{"compound": "Na₂TiGeO₅", "space_group": "P4/nmm, No. 129", "system": "neutral titanium antisite on the germanium site (Ti_Ge), 36-atom cell, from the pure elements", "method": "LDA", "remark": "doubtful: it includes the strain energy of another functional's geometry", "formation energy E_f [eV]": -3.98}
{"compound": "Ca₆S₅", "space_group": "C2/m, No. 12", "system": "substitutional chlorine impurity at the sulfur site (Cl_S) (site 3 of 3), 1 in 15", "method": "r2SCAN+D3(BJ)", "substitution energy [eV]": 1.00}
{"compound": "La₂Cu₂O₅", "space_group": "Pbam, No. 55", "method": "MS-B86bl", "electronic density of states near the Fermi level (within about 0.4 eV) [states/eV per atom]": 0.244}
{"compound": "Nb₉Pd₂₅Ge₂", "space_group": "C2, No. 5", "system": "far pair", "method": "PBEsol", "electronic density of states near the Fermi level (within about 0.4 eV) [states/eV per atom]": 0.590, "energy of the pair relative to the two isolated defects [eV]": 0.892}
{"compound": "wollastonite-type CaGeO₃", "system": "substitutional sulfur impurity at the oxygen site (S_O) (site 8 of 9), 1 in 18", "method": "HSE06", "substitution energy [eV]": 3.14}
{"compound": "LaAg2Zn", "space_group": "R-3m", "method": "r2SCAN+SOC", "electronic density of states near the Fermi level (within about 0.2 eV) [states/eV per atom]": 0.697, "mean magnitude of the group velocity on the Fermi surface [10⁵ m/s]": 4.872}
{"compound": "La₂Cu₂Al₃Ga₃", "space_group": "C2, No. 5", "method": "r2SCAN", "Ga–neighbour distance averaged over the 4 closest atoms [angstrom]": 2.609, "Al–neighbour distance averaged over the 4 closest atoms [angstrom]": 2.573}
{"compound": "MgZr₃Ir₂NiGa₂", "space_group": "Amm2, No. 38", "method": "LDA", "electronic density of states near the Fermi level (within about 0.4 eV) [states/eV per atom]": 0.578}
{"compound": "SrAuAs", "space_group": "P6₃/mmc, No. 194", "system": "(112̄0) face, 4.5 Å film", "method": "LDA", "ionization energy [eV]": 3.77}
{"compound": "Sr₂N₂Cl", "space_group": "C2/c, No. 15", "system": "(010) face, 6.1 Å film", "method": "PBEsol", "surface energy per unit area [J/m^2]": 0.69}
{"compound": "TiBi₂", "space_group": "Fddd, No. 70", "system": "(010) face, 5.1 Å film", "method": "HISS", "electronic density of states near the Fermi level (within about 0.2 eV) [states/eV per atom]": 0.494}
{"compound": "Pt₄NiCu₅", "space_group": "C2/m, No. 12", "system": "(100) face, 13.0 Å film", "method": "optPBE-vdW", "WF [eV]": 5.15}
{"compound": "Fe₂AlGe", "space_group": "Fm3̄m, No. 225", "system": "substitutional chromium impurity at the iron site (Cr_Fe), 1 in 16", "method": "PBEsol", "substitution energy [eV]": 0.76}
{"compound": "Pt₂Se₃Te", "space_group": "Pm, No. 6", "system": "free-standing 2D crystal, 3 layers", "method": "rev-vdW-DF2", "remark": "doubtful", "WF [eV]": 4.54}
{"compound": "HfV₈Mo₂W", "space_group": "P3m1, No. 156", "method": "PBEsol", "volume per atom [A^3/atom]": 14.3}
{"compound": "CrWOs₆", "space_group": "P3̄m1, No. 164", "method": "PBEsol+DMFT", "largest long-lived d-shell local moment in the paramagnetic state [μB]": 0.195, "largest instantaneous d-shell magnetic moment [μB]": 1.981, "effective mass enhancement": 1.050}